{"formula": "hydroxylated α-cristobalite SiO2(101) (single silanols, 4.9 OH/nm²)", "case": "band of the C-H stretch of CH bonded to two C and Ru (mixed with the antisymmetric C-H stretch of CH3 bonded to C; one mode per cell) at the reacting site after the step O-H* + Ru(EtCp)(dmpd) → O-Ru(dmpd)* + EtCpH (dmpd = 2,4-dimethylpentadienyl), simulation cell of 1.6 nm²", "xc": "PBEsol", "remark": "the product may have lower forms", "mean internuclear distance r of the bonds taking part in the stretch [Å]": 1.100}
{"formula": "AlSc", "sg": "Pm-3m, no. 221", "case": "Pt diffusing by the vacancy mechanism, Sc-substitutional, in a pair with V_Sc, rich limits at Δμi = 0 or zero vacancy formation energy, whichever is reached first, without other compounds", "xc": "optB86b-vdW on r2SCAN geometries", "remark": "the same calculation in r2SCAN missed its lab check; the whole cell distorts, so it may depend on the cell's size; may not be converged with the cell's size; an upper bound; diffusion in real samples may be far faster", "activation energy for diffusion including vacancy formation in the scandium-rich limit [eV]": 2.04, "activation energy for diffusion including vacancy formation in the aluminum-rich limit [eV]": 1.09}
{"formula": "clean monoclinic HfO2(-111) surface", "case": "etch step *HfBr + HBr(g) → *HfBr-Br + H (on 1 O), where Br is shared with Hf (HBr splitting its H-Br bond; once the site has reacted with 1 HBr), cell area 1.31 nm²", "xc": "ωB97M-V//r2SCAN+rVV10", "remark": "not checked against measurements; other bonds change too; the product isn't quite the equation's", "reaction energy ΔEr from the isolated reactants to the product [eV]": -1.08}
{"formula": "monoclinic ZrO2", "sg": "P21/c", "case": "C on O's site next to Si on Zr's site, charge +3, spin 1/2, on the O site with 3 Zr at a mean 2.09 Å, about C1 symmetry, nucleus: Si with 4 O at 1.71 to 1.84 Å and 1 C at 1.85 Å, part of the defect, 1.85 Å from the atom with the most spin", "xc": "HSE06", "site spin magnetisation (Voronoi-cell integration) [electrons]": 0.024, "s contribution to the site's PAW-sphere spin magnetisation [electrons]": 0.006, "l = 1 component of the spin population in the atom's PAW sphere [electrons]": 0.008, "integrated d spin density inside the atomic PAW sphere [electrons]": 0.006}
{"formula": "clean TiN(100) surface", "case": "surface Ti atom (bonded to 5 N, and to I of the adsorbate; 0.1 Å below the adsorbate-free surface's top heavy atom; one of 3 alike) beside reacted SiI4 (split into I3Si (on Ti) and I (on Ti)), adsorbed at an areal density of 0.86/nm²", "xc": "PBEsol ΔSCF on r2SCAN+rVV10 geometries", "remark": "its lab check passed, but had no case like this; other products may be lower", "ΔEB(Ti 2p3/2) relative to the substrate line [eV]": 0.16}
{"formula": "zinc-blende GaP", "sg": "F-43m", "case": "Mg on Ga's site next to Zn on Ga's site, charge -1, spin 1/2, about Cs symmetry, nucleus: Zn with 4 P at 2.34 to 2.40 Å, part of the defect, 2.36 Å from the atom with the most spin", "xc": "PBEsol on HSE06 geometries", "remark": "probably depends on the cell's size; the isotropic part lacks core polarization", "⁶⁷Zn Fermi contact parameter a [MHz]": -6.05, "axial hyperfine parameter b(⁶⁷Zn) (where A∥ = a + 2b) [MHz]": 2.49}
{"formula": "a-In-Zn-O (cation ratio In:Zn = 2:1)", "case": "O atom (bonded to 1 In and 2 Zn; to 2 In and 2 Zn without the defect; 2.11 Å from the defect) at an O vacancy holding two H (charge 0; as two H on metals; the missing O was bonded to 1 In and 2 Zn; nearest metals Zn at 2.0 Å, In at 2.1 Å, Zn at 2.3 Å, In at 3.4 Å and In at 3.4 Å)", "xc": "HSE06 on r2SCAN geometries", "remark": "such values missed their lab check; a learned potential made the glass", "¹⁷O QCC (C_Q) [MHz]": 4.72}
{"formula": "pristine TiC(100)", "case": "ordered monolayer of the amine C4H11N (R-NH2 → RNH2*, R = butyl)", "xc": "r2SCAN+rVV10 on rev-vdW-DF2 geometries", "remark": "not checked against measurements; a small difference, which magnifies errors", "differential reaction energy per molecule from 3.57 to 4.29 molecules/nm² (negative = favorable) [eV]": -0.9, "differential reaction energy per molecule from 4.29 to 5.36 molecules/nm² (negative = favorable) [eV]": -0.9}
{"formula": "quicklime", "sg": "Fm-3m, no. 225", "case": "[110] tensile deformation with full transverse and shear relaxation", "xc": "r²SCAN", "σ_true (tension, ε = 1%) [GPa]": 1.93, "σ_true (tension, ε = 2.5%) [GPa]": 4.68, "σ_true (tension, ε = 5%) [GPa]": 8.83, "σ_true (tension, ε = 7.5%) [GPa]": 12.5, "σ_true (tension, ε = 10%) [GPa]": 15.6, "σ_true (tension, ε = 12.5%) [GPa]": 18.2}
{"formula": "Si(NH2)2(OH)-N(SiH3)2 + NH4⁺/HF2⁻ reaction in water (Si–N cleavage, silicon nitride cluster model)", "case": "1 M pre-complexed etchant, +3 explicit H2O, associative route", "xc": "PBE0-D3(BJ)/SMD//B3LYP-D4", "remark": "this method missed its lab check", "Gibbs free energy change from the separated reactants to the product complex at 25 °C [kJ mol⁻¹]": -50.9}
{"formula": "reaction Rh(Me-amd)(CO)2* → Rh(Me-amd)(CO)* + CO* on Rh(111) precovered with 10.2 Si per nm²", "case": "1.57 nm² cell, Me-amd: N,N'-dimethylacetamidinate", "xc": "rev-vdW-DF2", "remark": "this method missed its lab check on clean surfaces' barriers; the surface itself rearranges; the barrier may be too high, as the path starts above the reactants' lowest state", "barrier height from the adsorbed reactant to the transition state [eV]": 0.95}
{"formula": "InGaZnO4 (R3m) with Nb on 11.1% of the In sites (1.4×10²¹ cm⁻³)", "case": "crystal with Ga and Zn in separate layers, periodic array of neutral dopants, at the undoped r2SCAN lattice, lowest competing form, site symmetry m", "xc": "r²SCAN", "remark": "not checked against measurements", "energy relative to the preferred form with site symmetry m [eV]": 0.09, "average first-shell distance around niobium [Å]": 2.168, "shortest distance from Nb to an atom in its first coordination shell [Å]": 2.056, "largest first-shell Nb–neighbor separation [Å]": 2.502, "Nb offset from the regular lattice position [Å]": 0.28, "net magnetic moment per dopant [μB]": 1.02}
{"formula": "wurtzite AlN", "sg": "P63mc", "case": "B on Al's site next to Y on Al's site, charge +1, spin 1/2, about Cs symmetry, nucleus: Al with 4 N at 1.85 to 1.91 Å, 1.91 Å from the atom with the most spin, mean of 2 alike", "xc": "DD-PBE0 on HSE06 geometries", "site spin magnetisation (Voronoi-cell integration) [electrons]": 0.000}
{"formula": "cubic Y2O3", "sg": "Ia-3", "case": "Zn on Y's site, on the Y site with 6 O neighbours at a mean 2.28 Å, net spin 3 μB at charge +2 and 2 μB at charge +1, in a metastable form at charge +1", "xc": "DD-r2SCAN", "remark": "the same atoms are lower as another defect; the spin is unsure; the carrier changes its orbital on the way; the host also self-traps holes; from an extrapolated curve; such barriers missed their lab check, and real ones can be far lower", "classical hole-capture energy barrier from the crossing of the configuration-coordinate curves, initial charge +1 [eV]": 0.00}
{"formula": "a-Ga-Zn-O (cation ratio Ga:Zn = 2:1)", "case": "Ga atom (bonded to 4 O; 3.05 Å from the defect) at an O vacancy holding two H (charge 0; as two H on metals; the missing O was bonded to 2 Ga and 1 Zn; nearest metals Ga at 1.7 Å, Zn at 1.8 Å, Ga at 2.1 Å, Ga at 3.0 Å and Ga at 3.3 Å)", "xc": "LAK on r2SCAN geometries", "remark": "such values missed their lab check; a learned potential made the glass", "NQCC C_Q for Ga-71 [MHz]": -21.3}
{"formula": "bare α-Al2O3(0001)", "case": "band of the symmetric N-C stretch of CH3 bonded to N (mixed with the rock of CH3 bonded to N; the higher in wavenumber of 2 such; one mode per cell) at the reacting site after the step SiMe2(NMe2)2 → SiMe2(NMe2)* + NMe2*, 1.4 nm² cell", "xc": "rev-vdW-DF2", "remark": "such values missed their lab check in r2SCAN+rVV10; other bonds also changed, which the equation doesn't show; the product may have lower forms", "ω_harm [1/cm]": 973}